Computed values

formula	space group	case	theory	theoretical band gap [eV]	experiment
ordered Mg$_{0.5}$Zn$_{0.5}$O	C2/m	+3% [010] uniaxial strain	PBEsol+D3(BJ)	1.8	Mg0.5Zn0.5O (alloy): band gap = 4.5 eV (film)